- Ti$_3$Co$_2$NiSi$_3$ (space group Amm2, no. 38): DFT-PBEsol mean atomic volume 12.6 A^3/atom